Simulation summary

Calculations on half-Heusler BiRhZr with MS0 yield a directional harmonic mean hole mass ⟨1/m_h*⟩⁻¹ of 0.347 m₀.
Calculations on Zn2CdAl2Se6 in P1 with r2SCAN yield a directional harmonic mean hole mass ⟨1/m_h*⟩⁻¹ of 1.022 m₀, a highest Gamma-point phonon wavenumber of the calculated cell of 362.9 cm-1 and a formation energy referenced to the R3 phases of Zn3Al2Se6 and Cd3Al2Se6 of 1.380 meV per atom.
Calculations on monoclinic Al3Sb2As in Cm with PBEsol yield a directional harmonic mean hole mass ⟨1/m_h*⟩⁻¹ of 0.201 m₀, a Hill shear modulus of 31.61 GPa, an E_VRH of 80.29 GPa, a Poisson's ratio (Hill) of 0.270 and an empirically predicted hardness H_V of 4.773 GPa.
With LDA, we obtain for cubic KRbO in F-43m (remark: doubtful) a directional harmonic mean hole mass ⟨1/m_h*⟩⁻¹ of 2.994 m₀.
Calculations on rhombohedral Al3Ga2P2Sb3 in R3m with r²SCAN+SOC yield a directional harmonic mean hole mass ⟨1/m_h*⟩⁻¹ of 0.158 m₀.
Calculations on Sr4Mg2BiAsSb2 in Pm with PBEsol yield a directional harmonic mean hole mass ⟨1/m_h*⟩⁻¹ of 0.514 m₀, a Hill shear modulus of 14.85 GPa, an E_VRH of 38.71 GPa, a Poisson's ratio (Hill) of 0.303 and a longitudinal sound speed in the polycrystalline material of 3.304 km/s.
With WC, we obtain for hexagonal AgCsTe in P6_3/mmc a directional harmonic mean hole mass ⟨1/m_h*⟩⁻¹ of 0.126 m₀.
Calculations on orthorhombic Cd3ZnSeTe3 in Pmm2 with r2SCAN yield a directional harmonic mean hole mass ⟨1/m_h*⟩⁻¹ of 0.221 m₀.
Calculations on Ca2CdIBr5 in Cm with HSE06+D3(BJ) yield a directional harmonic mean hole mass ⟨1/m_h*⟩⁻¹ of 0.703 m₀, a Hill shear modulus of 9.65 GPa, an E_VRH of 24.75 GPa, a highest Gamma-point phonon wavenumber of the calculated cell of 241.4 cm-1, a formation energy referenced to the C2/m phases of Ca2CdI6 and Ca2CdBr6 of -6.067 meV per atom and a Poisson's ratio (Hill) of 0.282.
With r2SCAN, we obtain for Al3BAs2P2 in Fmm2 a directional harmonic mean hole mass ⟨1/m_h*⟩⁻¹ of 0.297 m₀, a highest Gamma-point phonon wavenumber of the calculated cell of 607.2 cm-1 and a formation energy referenced to the P-4m2 phases of B2AsP and Al2AsP of 112.8 meV per atom.
With TASK, we obtain for wolframite-type TaGaO4 in P2/c (remark: doubtful) a directional harmonic mean hole mass ⟨1/m_h*⟩⁻¹ of 2.191 m₀.
With r2SCAN, we obtain for triclinic Al2Ga2S2TeSe3 in P1 a directional harmonic mean hole mass ⟨1/m_h*⟩⁻¹ of 0.565 m₀, a highest Gamma-point phonon wavenumber of the calculated cell of 475.1 cm-1 and a formation energy referenced to the Cc phases of GaAlSSe2 and GaAlSTe2 of 4.664 meV per atom.
Calculations on monoclinic HfTl2Br2I4 in C2/m with PBEsol yield a directional harmonic mean hole mass ⟨1/m_h*⟩⁻¹ of 0.855 m₀.
Calculations on triclinic RuLiCl6 in P-1 with PBEsol (remark: doubtful: the gap is so narrow that the bands may be inverted) yield a directional harmonic mean hole mass ⟨1/m_h*⟩⁻¹ of 1.538 m₀.
With r2SCAN, we obtain for hexagonal RbBrCl2 in P6_3/mmc (remark: doubtful) a directional harmonic mean hole mass ⟨1/m_h*⟩⁻¹ of 2.476 m₀.
With vdW-DF-cx, we obtain for monoclinic HgSn3Pb2S6 in Cm (remark: doubtful) a directional harmonic mean hole mass ⟨1/m_h*⟩⁻¹ of 0.578 m₀.
With PBEsol, we obtain for BaSnS2 in Pm a directional harmonic mean hole mass ⟨1/m_h*⟩⁻¹ of 0.281 m₀, a Hill shear modulus of 22.46 GPa, an E_VRH of 57.09 GPa, a Poisson's ratio (Hill) of 0.271 and a longitudinal sound speed in the polycrystalline material of 3.809 km/s.
Calculations on Ca2Nb2O7 in Cmc21 with BEEF-vdW yield a directional harmonic mean hole mass ⟨1/m_h*⟩⁻¹ of 1.901 m₀.
With r2SCAN, we obtain for trigonal Cu3CsSSe in P3m1 a directional harmonic mean hole mass ⟨1/m_h*⟩⁻¹ of 0.649 m₀.
With vdW-DF2, we obtain for tetragonal CaNa2SbH in P4/mmm (remark: doubtful) a directional harmonic mean hole mass ⟨1/m_h*⟩⁻¹ of 0.479 m₀.
Calculations on hexagonal BeNaAs in P-6m2 with PBEsol yield a directional harmonic mean hole mass ⟨1/m_h*⟩⁻¹ of 0.516 m₀, a Hill shear modulus of 29.23 GPa, an E_VRH of 72.48 GPa, an elastic tensor component C11 of 157.7 GPa and an elastic tensor component C12 of 37.20 GPa.
With LDA, we obtain for rhombohedral ScK3Cl6 in R-3 a directional harmonic mean hole mass ⟨1/m_h*⟩⁻¹ of 1.192 m₀, a Hill shear modulus of 5.68 GPa, an E_VRH of 15.66 GPa, an elastic tensor component C11 of 39.75 GPa and an elastic tensor component C12 of 23.09 GPa.
With r2SCAN, we obtain for monoclinic Lu2NSeF in C2/m a directional harmonic mean hole mass ⟨1/m_h*⟩⁻¹ of 0.601 m₀ and a highest Gamma-point phonon wavenumber of the calculated cell of 638.1 cm-1.
With PBEsol+D3(BJ), we obtain for monoclinic In2BiGaS6 in Cm a directional harmonic mean hole mass ⟨1/m_h*⟩⁻¹ of 0.772 m₀.
With r2SCAN, we obtain for triclinic P2Te2SeS in P-1 a directional harmonic mean hole mass ⟨1/m_h*⟩⁻¹ of 0.941 m₀, a Hill shear modulus of 7.28 GPa, an E_VRH of 17.66 GPa, a Poisson's ratio (Hill) of 0.213 and a longitudinal sound speed in the polycrystalline material of 2.216 km/s.
Calculations on tetragonal AlGaSrS4 in P4/nbm with PBEsol yield a directional harmonic mean hole mass ⟨1/m_h*⟩⁻¹ of 0.871 m₀, a Hill shear modulus of 23.84 GPa, an E_VRH of 59.33 GPa, an elastic tensor component C11 of 64.02 GPa and an elastic tensor component C12 of 20.62 GPa.
With r2SCAN, we obtain for monoclinic Bi2SrBaO2Se3 in Cm (remark: doubtful) a directional harmonic mean hole mass ⟨1/m_h*⟩⁻¹ of 0.550 m₀.
With LDA, we obtain for Mg3HgO4 in P-43m a directional harmonic mean hole mass ⟨1/m_h*⟩⁻¹ of 1.202 m₀.
Calculations on LuIn2Ga2N5 in Imm2 with r2SCAN yield a directional harmonic mean hole mass ⟨1/m_h*⟩⁻¹ of 0.629 m₀.
With r2SCAN, we obtain for ZnAgVO4 in I-4 (remark: doubtful) a directional harmonic mean hole mass ⟨1/m_h*⟩⁻¹ of 2.029 m₀.
Calculations on rhombohedral HgSnS2 in R3m with r2SCAN yield a directional harmonic mean hole mass ⟨1/m_h*⟩⁻¹ of 0.751 m₀, a Hill shear modulus of 12.18 GPa, an E_VRH of 32.53 GPa, a Poisson's ratio (Hill) of 0.335 and a longitudinal sound speed in the polycrystalline material of 2.866 km/s.
With PBEsol, we obtain for monoclinic HgSr2O2Br2 in C2/m (remark: doubtful: two programs disagree under PBEsol) a directional harmonic mean hole mass ⟨1/m_h*⟩⁻¹ of 1.572 m₀.